{"compound": "Fe4Ni", "system": "film, in (001) orientation,, ~7 Å thick, outermost Fe replaced by W", "method": "GGA-PBEsol", "magnetization M [μ_B/atom]": 0.90}
{"compound": "CoNiCu", "space_group": "Imm2, orthorhombic", "system": "(1 0 0)-oriented surface, 4.9 Å thick layer", "method": "GGA-PBEsol", "magnetization M [μ_B/atom]": 0.83}
{"compound": "CdI2-type CoO2", "system": "free-standing 2D crystal, thickness of 5 layers", "method": "PBE+D3(BJ)", "magnetization M [μ_B/atom]": 0.32}
{"compound": "K2NiF4-type Sr2CrO4", "system": "(0 0 1)-oriented surface, 12.7 Å thick layer", "method": "r²SCAN", "magnetization M [μ_B/atom]": 0.29}